DFT results

1. near-interfacial H_i defect in the a-HfO2/single-layer MoS2 heterostructure, 0.5 Å inside a-HfO2 from interface 2, coordinated by 1 O (q = +1) or 1 Hf (q = -1): r2SCAN+rVV10 (remark: one site in one model; shallow levels aren't counted) thermodynamically stable charge state over the entire 1L-MoS2 band gap 1 e